First-principles data

Mn2FeGa (F-43m), (1 1 0) surface plane, 6.0 Å film by PBEsol (remark: doubtful: the cells may be in different spin or electronic states, so their differences needn't come from the stated change) => magnetization M 0.66 μB per atom
Cs2KMoBrCl5 (I4mm) by r2SCAN => magnetization M 0.30 μB per atom
Mn2CoO6 (C2/m) by r2SCAN (remark: not the ground state) => magnetization M 0.78 μB per atom
SrFeOsO6 (P312) by HSEsol (remark: doubtful) => magnetization M 0.00 μB per atom